DFT results

Al9CuNiPt4 in Cm, neutral Va(Pt) (site 1 of 4), 45 atoms/cell | vdW-DF2 | DOS near E_F (about ±0.4 eV) 0.440 states/eV per atom
Pd7Al3 in P-1, In substituting for Al (10-fold site), 1 in 9 | DFT (PBEsol) | DOS near E_F (about ±0.4 eV) 0.323 states/eV per atom
wolframite-type indium niobate, Pb(In), 1 out of 4 | HSE06 hybrid DFT (remark: doubtful) | calculated largest energy gap near the Fermi level 2.215 eV
Zn3BeSe4(11-20) slab in R3m, 7.8 Å slab | PET-OMat-S (machine-learned potential) | surface formation energy 0.3 J/m²
GaCu2Y3Mg3 in P31m, neutral Va(Cu), 27 atoms/cell | DFT (PBEsol) | DOS near E_F (about ±0.4 eV) 0.748 states/eV per atom
WV2 in I4/mmm, neutral O(i), 27-atom cell, V-rich growth conditions | DFT (PBEsol) | formation energy -2.8 eV
RhFeBaP2(100) slab in I-4m2, 7.7 Å slab | HSE06 hybrid DFT (remark: doubtful: it includes the strain energy of another functional's geometry) | surface formation energy 0.6 J/m²
Al3Ga2BAs6 in Cm, neutral Ga(i), 72 atoms/cell | r2SCAN meta-GGA | total spin moment m_s of the cell 1 μ_B | highest spin moment of any atom 0.080 μ_B
Ca4Ir in Pm-3m, neutral Ca vacancy (2-fold site), 40-atom cell | DFT (PBEsol) | DOS near E_F (about ±0.4 eV) 0.646 states/eV per atom
MnTlLi2Br6 in P-1 | DFT (PBEsol) | isotropic shear modulus μ (Hill approximation) 7.72 GPa | Young's modulus (Voigt–Reuss–Hill average) 19.70 GPa | highest spin moment of any atom 3.715 μ_B | Voigt-Reuss-Hill Poisson ratio ν_VRH 0.276 | longitudinal wave velocity of the polycrystalline aggregate 2.376 km s⁻¹ | shear sound speed (polycrystalline) 1.322 km s⁻¹
VNbO5 in P4/nmm, neutral vanadium interstitial, 28 atoms/cell | r2SCAN meta-GGA | total spin moment m_s of the cell 4.999 μ_B | highest spin moment of any atom 2.076 μ_B
Na6H2ClF3 in Cm | DFT (PBEsol) | direction-averaged optical dielectric constant 2.421 | polarization-averaged long-wavelength refractive index 1.556
Ni3Pd2PtFe4 in P4mm, Co(Fe) (site 4 of 4), 25% Co substitution | DFT (PBEsol) | DOS near E_F (about ±0.4 eV) 0.975 states/eV per atom | DOS spin polarization near E_F -49.13 % | total spin moment m_s of the cell 12.8 μ_B | highest spin moment of any atom 2.813 μ_B
Sn2PtS5Se in Cm, sheet, 1 layer | HISS (remark: doubtful) | electron affinity (EA) 4.5 eV
ZnO (zinc oxide) in R3m, (11-20) facet, 6.4 Å slab | HSE06 hybrid DFT | calculated minimum direct band gap 3.009 eV; vs experimental value: bulk ZnO (P63mc): band gap 3.2 eV (bulk)
AuCsC2(110) slab in P4/mmm, 10.0 Å slab | r2SCAN meta-GGA | surface formation energy 0.1 J/m²
ScYLi2Se4 in P2/m, neutral Va(Li) (site 1 of 2), 32 atoms/cell | r2SCAN meta-GGA | calculated largest energy gap near the Fermi level 1.732 eV | calculated HOMO-LUMO gap 0.000 eV
Co8Al in I4/mmm | PBEsol+DMFT | largest local d moment surviving at long times in the paramagnet 0.778 μ_B | largest instantaneous d-electron local moment 1.599 μ_B | quasiparticle mass renormalization 2.250
RhBr3 (rhodium(III) bromide) in C2/m, two-dimensional (2D) nanosheet, number of layers: 1 | r2SCAN+D3(BJ) | ionization potential 6.4 eV
Cu2InSeS2 in Cc, (010) surface, 11.6 Å film | r2SCAN meta-GGA | surface formation energy 0.6 J/m²
CrK2FrO4(100) slab in I-42m, 15.9 Å slab | HSE06 hybrid DFT (remark: doubtful: it includes the strain energy of another functional's geometry) | surface formation energy 0.3 J/m²
AlCo3Nb2(10-10) slab in P63/mmc, 12.6 Å slab | r2SCAN meta-GGA | DOS near E_F (about ±0.2 eV) 1.143 states/eV per atom
ZnAu2MgBa(100) slab in I-4m2, 4.3 Å slab | DFT (PBEsol) | DOS near E_F (about ±0.2 eV) 0.442 states/eV per atom
MgVO2 in I41/amd, Sr substituting for Mg, 1 in 8 | PBEsol+DMFT | largest local d moment surviving at long times in the paramagnet 2.902 μ_B | largest instantaneous d-electron local moment 2.983 μ_B
MnRb3H5 in I4/mcm, neutral Va(H) (1-fold site), 36 atoms/cell | DFT-LDA (remark: not the ground state) | total spin moment m_s of the cell 19 μ_B | highest spin moment of any atom 4.627 μ_B
InBaGe(11-20) slab in P3m1, 4.6 Å slab | HSE06 hybrid DFT | work function φ 3.2 eV
PtCs2F4Cl2 in I4/mmm | HSE06 hybrid DFT | calculated band gap 3.8 eV
CuGaTe2 in P3m1, (11-20) surface, 8.5 Å film | HSE06 hybrid DFT | calculated minimum direct band gap 1.244 eV; vs experimental value: bulk CuGaTe2 (chalcopyrite, I-42d): band gap 1.24 eV
SrNiO3 in P63mc | PET-OMAD-S+D3(BJ) (machine-learned potential) | frequency of the lowest Γ-point optical mode (negative values denote imaginary frequencies) 68.64 cm-1
Al4Mo in Cm | optB88-vdW | DOS near E_F (about ±0.4 eV) 0.364 states/eV per atom
kesterite ZnCu2GeTe4, Br(Te), 1 out of 16 | r2SCAN meta-GGA | lattice parameter a 6.002 Å | cell length c 12.11 Å | doped-site bond distance d_avg, averaged over the 4 nearest neighbours 2.714 Å | change in average atomic volume 0.216 %
Al6C3N2 in R-3m, Cu(Al) (next to 3 C), 4.17% Cu substitution | r2SCAN meta-GGA (remark: doubtful: the moment doesn't fit the electron count, so bands are partly filled on this k-mesh) | total spin moment m_s of the cell 0.875 μ_B | highest spin moment of any atom 0.196 μ_B